Computed values

r2SCAN gives Ca₂InSn₂ in P4/mnc a formation energy per atom of -0.60 eV atom⁻¹.